- Co solute atom at the [001] symmetric tilt Σ5 (310) grain boundary in face-centred cubic Ir, one solute atom per 0.94 nm²: RPBE (remark: the same calculation in r2SCAN missed its lab check) E$_{seg}$ at the most favorable segregation site, relative to a substitutional site in bulk Ir (negative if bound) -0.08 eV